{"compound": "hafnium gold zinc carbide (Hf4AuZnC2)", "space_group": "#187", "system": "oxygen at the carbon position, 1 in 8", "method": "HSE06", "substitution energy [eV]": -2.92}
{"compound": "ordered Zr0.5Ti1.5Mn", "space_group": "#123", "system": "iron at the manganese position, 1 in 8", "method": "MS-PBEl", "remark": "doubtful: it includes the strain energy of another functional's geometry", "substitution energy [eV]": -0.42}
{"compound": "Ta3B2", "space_group": "P4/mbm", "system": "Au substituting for Ta (12-fold site), 1 in 18", "method": "AM05", "remark": "doubtful: it includes the strain energy of another functional's geometry", "substitution energy [eV]": 1.60}
{"compound": "Y-Pt-In compound Y6PtIn2", "space_group": "#189", "system": "hafnium at the yttrium position (14-fold site), 1 in 18", "method": "HSE06", "substitution energy [eV]": 0.51}
{"compound": "chalcopyrite copper aluminum sulfide", "system": "molybdenum at the copper position, 1 in 8", "method": "HSE06", "remark": "doubtful: it includes the strain energy of another functional's geometry", "substitution energy [eV]": 2.94}
{"compound": "orthorhombic silicon diarsenide", "system": "aluminum at the silicon position (site 1 of 2), 1 in 16", "method": "PET-OMat-S+D3(BJ) (machine-learned potential)", "substitution energy [eV]": -0.13}
{"compound": "Co-Al compound CoAl4", "space_group": "#139", "system": "silicon at the aluminum position (12-fold site), 1 in 36", "method": "r2SCAN", "remark": "doubtful", "substitution energy [eV]": 0.54}
{"compound": "Ca-Ag-Ga compound CaAg2Ga2", "space_group": "#139", "system": "tin at the gallium position, 1 in 18", "method": "HSE06", "substitution energy [eV]": 0.02}
{"compound": "Ge2Sb4SeTe7", "space_group": "#6", "system": "iodine at the tellurium position (site 2 of 7), 1 in 14", "method": "SevenNet-0 (machine-learned potential)", "remark": "doubtful: it includes the strain energy of another functional's geometry", "substitution energy [eV]": -0.39}
{"compound": "Na3AuO2", "space_group": "P42/mnm", "system": "Cd substituting for Au, 1 in 8", "method": "r2SCAN+rVV10", "remark": "doubtful: it includes the strain energy of another functional's geometry", "substitution energy [eV]": 0.84}
{"compound": "cadmium(II) iodide", "space_group": "#164", "system": "tellurium at the iodine position (site 2 of 5), 1 in 30", "method": "rVV10", "substitution energy [eV]": 2.06}
{"compound": "magnesium orthovanadate", "space_group": "#64", "system": "germanium at the vanadium position, 1 in 4", "method": "PBEsol", "substitution energy [eV]": 4.71}